1. SnSiC2 in P63mc, -0.8% biaxial strain in the (0001) plane: GW (G0W0 from PBE) computed smallest direct gap 2.829 eV